Calculations on Nb12Al13Co in P1 (middle pair) with HSE06 (remark: doubtful: it includes the strain energy of another functional's geometry) yield a pairwise interaction energy ΔE_int (positive = repulsive) of 0.400 eV.

Calculations on Cd2Al7GeAs8S2 in Cm (far pair) with MACE-MPA-0 (machine-learned potential) yield a pairwise interaction energy ΔE_int (positive = repulsive) of 0.323 eV.

Calculations on F16La3Na3O2Sr3 in P1 (far pair) with PET-OMat-S (machine-learned potential) yield a pairwise interaction energy ΔE_int (positive = repulsive) of 0.110 eV.

Calculations on Cl2Nb3S16Te6W9 in Cm (far pair) with r2SCAN+D3(BJ) (remark: doubtful: the cells may differ in a second way, such as a distortion that only some of them made, so their differences needn't come from the stated change) yield a pairwise interaction energy ΔE_int (positive = repulsive) of -1.052 eV.

With HSE06, we obtain for Be2Cu4PS7Sn2 in Cm (far pair) (remark: doubtful: it includes the strain energy of another functional's geometry) a pairwise interaction energy ΔE_int (positive = repulsive) of -0.081 eV.

Calculations on Fe2Se27Zn25 in R3m (far pair) with GAM (remark: doubtful: it includes the strain energy of another functional's geometry) yield a pairwise interaction energy ΔE_int (positive = repulsive) of -0.032 eV.

With PBEsol, we obtain for Co4GeTa7 in Immm (close pair) a pairwise interaction energy ΔE_int (positive = repulsive) of -0.105 eV.

Calculations on Hf3Zr13W2P18 in C2 (close pair) with HSE06 (remark: doubtful: it includes the strain energy of another functional's geometry) yield a pairwise interaction energy ΔE_int (positive = repulsive) of -0.150 eV.

With TM, we obtain for Rh25Zr2 in Immm (close pair) (remark: doubtful: it includes the strain energy of another functional's geometry) a pairwise interaction energy ΔE_int (positive = repulsive) of 0.395 eV.

Calculations on AgAu7Hf8In8 in Fmm2 (close pair) with PET-OMAD-S (machine-learned potential) yield a pairwise interaction energy ΔE_int (positive = repulsive) of -0.001 eV.

Calculations on CHf2N7Nb2Zr4 in C2/m (middle pair) with SevenNet-0 (machine-learned potential) yield a pairwise interaction energy ΔE_int (positive = repulsive) of 0.021 eV.

Calculations on C8Mg7N16Y in C2/m (close pair) with PBEsol (remark: doubtful) yield a pairwise interaction energy ΔE_int (positive = repulsive) of -0.408 eV.

Calculations on Al19Ga3In2Sb24 in P31m (middle pair) with PBEsol yield a pairwise interaction energy ΔE_int (positive = repulsive) of -0.026 eV.

Calculations on FeIn7P8 in Fmm2 (close pair) with HSE06 (remark: doubtful: the cells may be in different spin or electronic states, so their differences needn't come from the stated change) yield a pairwise interaction energy ΔE_int (positive = repulsive) of 3.522 eV.

With HSE06, we obtain for HfZr5Al6 in C2/m (middle pair) (remark: doubtful: it includes the strain energy of another functional's geometry) a pairwise interaction energy ΔE_int (positive = repulsive) of -0.003 eV.

With SOGGA, we obtain for GaGe10Si6Sn7 in P1 (far pair) (remark: doubtful: it includes the strain energy of another functional's geometry) a pairwise interaction energy ΔE_int (positive = repulsive) of 0.124 eV.

Calculations on In15V in Immm (close pair) with N12 (remark: doubtful: it includes the strain energy of another functional's geometry) yield a pairwise interaction energy ΔE_int (positive = repulsive) of -0.502 eV.

With PET-OMat-S (machine-learned potential), we obtain for PPd6S7Y2 in I222 (middle pair) a pairwise interaction energy ΔE_int (positive = repulsive) of 0.144 eV.

With MACE-MPA-0 (machine-learned potential), we obtain for As12Ga13Pb2Sb3 in Cm (far pair) a pairwise interaction energy ΔE_int (positive = repulsive) of -0.051 eV.

Calculations on Ag5Al10Cd in Cm (close pair) with r2SCAN (remark: doubtful: the cells may differ in a second way, such as a distortion that only some of them made, so their differences needn't come from the stated change) yield a pairwise interaction energy ΔE_int (positive = repulsive) of -0.147 eV.

With r2SCAN, we obtain for CdHf5Si4 in P4/m (middle pair) (remark: doubtful) a pairwise interaction energy ΔE_int (positive = repulsive) of -0.188 eV.

Calculations on AsBi3O3S5Sb3 in Cmm2 (middle pair) with r2SCAN+D4 (remark: doubtful) yield a pairwise interaction energy ΔE_int (positive = repulsive) of 1.198 eV.

Calculations on CdS2Se10Zn11 in P1 (middle pair) with PET-OMAD-S (machine-learned potential) (remark: doubtful: the cell, or its vacuum, may be too small for this result) yield a pairwise interaction energy ΔE_int (positive = repulsive) of -0.091 eV.

Calculations on PbTa7W8 in C2/m (far pair) with EAM (force field) yield a pairwise interaction energy ΔE_int (positive = repulsive) of -0.102 eV.